1. NpS2 (space group P4/nmm), (001) surface, 14.9 Å film: LDA (remark: doubtful: it includes the strain energy of another functional's geometry) surface formation energy 0.8 J m⁻²
2. ordered In₀.₅Al₀.₅N (space group Pmn2₁), neutral nitrogen monovacancy (site 2 of 4), calculated in a cell of 32 atoms: DSH (remark: doubtful) calculated largest eigenvalue gap in the neighborhood of the Fermi level 2.029 eV, net spin magnetisation per cell 0.500 μB, largest atomic spin magnetic moment 0.086 μB [observed: In0.5Al0.5N (alloy, wurtzite, P63mc): optical gap 2.56 eV (film, sputtered on sapphire, degenerate n-type 10^20-10^21 cm-3, Burstein-Moss shifted)]
3. Zr₂NiS₄ (space group Cm), neutral antisite nickel on the sulfur sublattice (site 2 of 4), 35-atom cell, μi = μi(pure element): GAM (remark: doubtful: it includes the strain energy of another functional's geometry) defect formation enthalpy ΔHf 3.3 eV
4. RbAuSeS₂ (space group C2/c), (1 0 0) slab, 12.1 Å slab: LDA calculated bandgap 1.5 eV